[DFT-r2SCAN] Cr1 Ir1 O4 (Cmmm, orthorhombic), (010) surface plane: E_vac − E_F = 6.21 eV
[DFT-r2SCAN] H3 Ni1 Zr1 (Cmcm, orthorhombic), (011) surface plane, no spin: E_vac − E_F = 4.07 eV
[DFT-r2SCAN] Ge1 Th1 (Pnma, orthorhombic), (001) surface plane: E_vac − E_F = 3.24 eV
[r²SCAN+rVV10] beta-brass (CuZn), (111) surface plane: E_vac − E_F = 4.55 eV
[DFT-r2SCAN] ScTi4N5 (Immm), (010) surface: E_vac − E_F = 2.61 eV
[r²SCAN+rVV10] Ag2 K1 Te2 (I4/mmm, tetragonal), (102) surface plane: E_vac − E_F = 4.44 eV
[r²SCAN+rVV10] K1 Mo3 Te3 (P6_3/m, hexagonal), (10-10) surface plane: E_vac − E_F = 3.19 eV
[DFT-r2SCAN] Ni5 Pd2 (Ibam, orthorhombic), (101) surface plane: E_vac − E_F = 4.68 eV